DFT results

When NiCoS4 (P2/m) is calculated with r2SCAN+rVV10, the net moment μ_net of the free-standing layer is 0.36 μB per formula unit, the layer thickness between outermost atomic planes is 2.51 angstrom, the interlayer d-spacing of the bulk is 4.69 angstrom and the shortest interlayer contact is 2.97 angstrom. When a (010)-oriented TiRuO4 surface (Cmmm) (top layer O, then TiRuO2) is calculated with r2SCAN meta-GGA, the workfunction is 5.73 eV. When a (101)-oriented YOF surface (Pnma) (top layer F (out of YF), then Y (out of YF) and O) is calculated with r2SCAN meta-GGA, the surface energy σ is 0.98 J m⁻². When a (100)-oriented SrCu2Sb2 surface (P4/nmm) (top layer SrCu2Sb2, then SrCu2Sb2) is calculated with r2SCAN meta-GGA, the surface energy σ is 0.65 J m⁻². When P migration by the interstitial mechanism in WSe2 (P63/mmc) (bulk 2H, charge +1) is calculated with HSE06 hybrid DFT (remark: r2SCAN's barrier changed by +0.12 eV from the smaller supercell to the larger, so it may not be converged in the cell's size; At the lowest form or the saddle a carrier is only weakly bound, and spreads over much of the supercell), the energy barrier for migration within the (0 0 1) plane is 1.49 eV. When the O self-interstitial adjacent to the O self-interstitial in α-Al2O3 (R-3c) is calculated with HSE06 hybrid DFT, the total magnetic moment in charge state +2 is 2 Bohr magnetons, the total magnetic moment in charge state +1 is 1 Bohr magnetons, the total magnetic moment in charge state 0 is 0 Bohr magnetons and the total magnetic moment in charge state -2 is 0 Bohr magnetons. We ran DD-RSH-CAM on O vacancy in MgZnO2 (R-3m) (remark: further charges may be stable) and found that its (2+/+) double donor level above the valence band is 3.61 eV, its (2+/+) double donor level below the conduction band is 2.44 eV, its (+/0) donor level above the valence band is 4.05 eV and its (+/0) donor level below the conduction band is 2.00 eV. When Tl2PbBe2F8 (R-3m) is calculated with r2SCAN+rVV10, the E_hull is 0.0 meV per atom, the crystal binding energy relative to isolated atoms is 4.61 eV per atom, the density is 6.99 g cm⁻³ and the ΔHf (incl. SOC) is -2.801 eV per atom.